monoclinic HfO₂(1̄11) fluorinated to 18.3 F atoms/nm², surface Hf atom (bonded to 4 F and 4 O; 2.2 Å below the adsorbate-free surface's top heavy atom) beside intact adsorbed BuSH, surface concentration Γ = 0.76 nm⁻²
functional: r2SCAN ΔSCF on r2SCAN+rVV10 geometries
remark: its lab check passed, but had no case like this; the surface is metastable, as it has a lower form; its calibration, in a metal, may not carry over; a bond of the surface opens; less sure for a transition metal in a compound
core-level Hf 4f7/2 binding energy (from the vacuum level of the adsorbate-free surface, calibrated to one measured line): 24.76 eV

Ti substituting for Si at the coincidence interface of C54 TiSi2(001) with Ta-terminated WC-type TaN(0001), substituting for Si 1.3 Å from the interface plane, one antisite atom per 1.38 nm², matched at 7:19 surface cells, rotated by 4.2°, TaN strained by -1.2% and -1.8%, with a the shortest axis and c the longest
functional: r²SCAN
remark: not checked against measurements; an idealized interface, with no sites tried inside the TaN; may depend strongly on the coverage; the host has moments that may be an artifact; the antisite atom relaxes over 1 Å off that site
segregation energy from a substitutional site in bulk TiSi2 (negative if bound): -1.00 eV

HZO (HfZrO₄) [Pc], O–Si defect pair (Oᵢ–Si(Hf)), polar orthorhombic phase, Hf and Zr in alternate (001) planes, charge +2, at a 4-fold site of O, C1 symmetry, local vibrational mode: the highest of 5, mainly a stretch of O-O
functional: r²SCAN
share of the mode's kinetic energy (on an O 1.46 Å from the defect's O): 0.55
share of the mode's kinetic energy (on the defect's O with the shorter distance to its nearest O): 0.41

an O vacancy near the interface of orthorhombic HfO2(100) on amorphous SiO2, 0.7 Å into the orthorhombic HfO2 from interface 1
functional: r²SCAN
remark: one site in one model; shallow levels aren't counted; the defect moves or rebonds away from this site
stable charge with the Fermi level at the VBM of orthorhombic HfO2: 2 e
stable charge with the Fermi level at the CBM of orthorhombic HfO2: -1 e

amorphous GaZnO_x (Ga/Zn = 1/1), O atom (of those within 4 Å) whose 1s level changes most at interstitial H (charge -1)
functional: HSE06 ΔSCF on r2SCAN geometries
remark: not checked against measurements; a learned potential made the glass; some sites aren't minima in HSE06; some sites include a lasting rearrangement of the glass; most sites probably have a lower form
scatter (1σ) of the core-level O 1s binding-energy shift (over 34 sites): 0.45 eV

uncovered (110) face of tungsten, band of the skeletal bend at CH bonded to two C and Ru (mixed with the bend of CH bonded to two C and Ru; skeletal bend at Ru bonded to five C and four W; the higher in wavenumber of 2 such; 2 modes per cell) at the reacting site after the step RuCp2 → Ru(C5H5)* + C5H5*, slab model with a cell area of 1.1 nm²
functional: rev-vdW-DF2
remark: such values missed their lab check in r2SCAN+rVV10; the product may have lower forms
harmonic wavenumber (intensity-weighted mean): 811 cm-1

alpha-alumina [R3̄c], substitutional Bi on the Al site, charge +1, spin 1/2, about C3 symmetry, nucleus: O with 3 Al at 1.84 to 1.98 Å and 1 Bi at 2.08 Å, 2.08 Å from the atom with the most spin, mean of 3 alike
functional: DD-PBE0 on HSE06 geometries
remark: the sign means little, as η is near 1
quadrupole coupling eQVzz/h of ¹⁷O: 2.76 MHz

α-quartz silica [P3₂21], S–Hf defect pair (S(O)–Hf(Si)), charge +3, spin 1/2, about C1 symmetry, nucleus: Hf with 6 O at 1.89 to 2.56 Å, part of the defect, 3.84 Å from the atom with the most spin
functional: PBEsol on HSE06 geometries
net spin on the atom (in its Voronoi cell): 0.003 electrons

amorphous In-Ga-Zn oxide (In:Ga:Zn = 2:3:1), 12 O atoms (those within 4 Å of the defect) at interstitial H (charge -1; as H on metal; nearest metals Ga at 1.7 Å, In at 2.2 Å, Ga at 2.8 Å, Zn at 2.9 Å and In at 3.0 Å)
functional: r²SCAN
remark: not checked against measurements; a learned potential made the glass; usually not the lowest form at this charge; includes a lasting rearrangement of the glass; without the cell's charged background, about 0.2 eV higher per unit of positive charge
mean initial-state O 1s binding-energy shift (relative to the same atoms without the defect): 0.08 eV

Sb on the Si site near the interface of SiO₂ on Si₃N₄, 1.3 Å into the amorphous SiO2 from interface 2, at a site bonded to 1 N + 3 O, Fermi level at the VBM of amorphous Si3N4, against rhombohedral Sb and Si
functional: r²SCAN
remark: one site in one model; not checked against measurements
formation energy (charge +1): 5.61 eV
formation energy (charge 0): 5.19 eV
formation energy (charge -1): 5.65 eV

unpassivated Al(111) surface, reaction Cl* + SiH3* → SiH3Cl (ligand's removal by a reducing agent's fragment; following SiH3Cl → SiH3* + Cl*; the grafted Si is bonded to one Al of the surface), 1.10 nm² simulation cell
functional: RPBE//r2SCAN+rVV10
remark: not checked against measurements
reaction energy (to the separated products): 0.17 eV

H-covered Si(001)-2×1, reaction GeH3SiH3(g) + H* → SiH3* + GeH4(g) (exchange with a surface group; the molecule's Si atom gives one of its own H atoms to the leaving group, and takes the surface's) at a surface Si atom, 2.36 nm² cell
functional: transition-state theory on HSE06-D3(BJ)//r2SCAN+rVV10 with a ωB97M-V cluster correction
remark: not checked against measurements; a lower path may exist
log10 of the rate of crossing the barrier in s⁻¹ (from the gas at 1 Torr, per free site, 400 °C): -10.2
log10 of the rate of crossing the barrier in s⁻¹ (from the gas at 1 Torr, per free site, 600 °C): -7.2
log10 of the rate of crossing the barrier in s⁻¹ (from the gas at 1 Torr, per free site, 800 °C): -5.3
log10 of the rate of crossing the barrier in s⁻¹ (from the gas at 1 Torr, per free site, 1000 °C): -4.0
log10 of the rate constant of crossing the barrier in s⁻¹ (from the adsorbed state, 400 °C): -2.8
log10 of the rate constant of crossing the barrier in s⁻¹ (from the adsorbed state, 600 °C): 0.9